Computed values

Task: estimate the DFT (r2SCAN) result for the (100) surface of Ag13Cu4Te3I15 in Pmm2 (slab: large).
Answer: adsorption energy of H by r2SCAN -0.07 eV, adsorption energy of CO by r2SCAN -0.83 eV and adsorption energy of H less that of CO by r2SCAN 0.75 eV

Task: estimate the DFT (r2SCAN) result for a (0001)-oriented surface of Ni₂Pd₂Pt in R3̄m, rhombohedral (slab: large).
Answer: adsorption energy of H by r2SCAN -0.20 eV, adsorption energy of OOH by r2SCAN 3.84 eV and adsorption energy of H less that of OOH by r2SCAN -4.04 eV

Task: estimate the DFT (r2SCAN) result for a (110)-oriented surface of Nb₅Se₄ in I4/m, tetragonal (slab: large).
Answer: adsorption energy of H by r2SCAN 0.16 eV

Task: estimate the DFT (r2SCAN) result for Cu₅Si in P2₁, monoclinic.
Answer: adsorption energy of H by r2SCAN -0.49 eV

Task: estimate the DFT (r2SCAN) result for a (101)-oriented surface of L10 NiPt (slab: large).
Answer: adsorption energy of H by r2SCAN -0.43 eV, adsorption energy of O by r2SCAN 0.63 eV and adsorption energy of H less that of O by r2SCAN -1.06 eV

Q: What does DFT (r2SCAN) give for a (021)-oriented surface of ZrGe₂ in Cmcm, orthorhombic (slab: large)?
A: The adsorption energy of H by r2SCAN is -0.19 eV.

Task: estimate the DFT (r2SCAN) result for the (001) surface of Fe3CoCu2 in Pmma (slab: large).
Answer: adsorption energy of H by r2SCAN -0.42 eV, adsorption energy of S by r2SCAN -1.89 eV and adsorption energy of H less that of S by r2SCAN 1.47 eV

Q: What does DFT (r2SCAN) give for a (112)-oriented surface of Pd₄AuHg₃ in P4/mmm, tetragonal (slab: large)?
A: The adsorption energy of H by r2SCAN is -0.35 eV, the adsorption energy of S by r2SCAN is -0.68 eV and the adsorption energy of H less that of S by r2SCAN is 0.32 eV.

Task: estimate the DFT (r2SCAN) result for the (111) surface of TiFeSb in F-43m (slab: large).
Answer: adsorption energy of H by r2SCAN -1.09 eV, adsorption energy of N by r2SCAN -2.23 eV and adsorption energy of H less that of N by r2SCAN 1.14 eV

Task: estimate the DFT (r2SCAN) result for the (01-11) surface of LaAl2Ge2 in P-3m1 (slab: large).
Answer: adsorption energy of H by r2SCAN -0.54 eV

Task: estimate the DFT (r2SCAN) result for a (101̄1)-oriented surface of CuAu₆Ga₂ in P6̄2m, hexagonal (slab: large).
Answer: adsorption energy of H by r2SCAN 0.03 eV, adsorption energy of CO by r2SCAN -0.81 eV and adsorption energy of H less that of CO by r2SCAN 0.84 eV

Task: estimate the DFT (r2SCAN) result for a (010)-oriented surface of Ag₁₃Cu₁₀Te₃I₂₁ in Pmm2, orthorhombic (slab: large).
Answer: adsorption energy of H by r2SCAN 0.06 eV, adsorption energy of CO by r2SCAN -0.80 eV and adsorption energy of H less that of CO by r2SCAN 0.86 eV

Task: estimate the DFT (r2SCAN) result for the (001) surface of Li12Ag12Cu10Se3I32 in P2 (slab: large).
Answer: adsorption energy of H by r2SCAN 1.05 eV, adsorption energy of CO by r2SCAN -0.92 eV and adsorption energy of H less that of CO by r2SCAN 1.96 eV

Q: What does DFT (r2SCAN) give for a (101̄4)-oriented surface of MgZrSb₂ in R3̄m, rhombohedral (slab: large)?
A: The adsorption energy of H by r2SCAN is 0.46 eV, the adsorption energy of CO by r2SCAN is -0.96 eV and the adsorption energy of H less that of CO by r2SCAN is 1.42 eV.

Task: estimate the DFT (r2SCAN) result for a (103)-oriented surface of ZrGa₂ in Imma, orthorhombic (slab: large).
Answer: adsorption energy of H by r2SCAN -0.44 eV

Q: What does DFT (r2SCAN) give for a (0001)-oriented surface of TiNb₃Se₆ in P6₃22, hexagonal (slab: large)?
A: The adsorption energy of H by r2SCAN is -0.32 eV.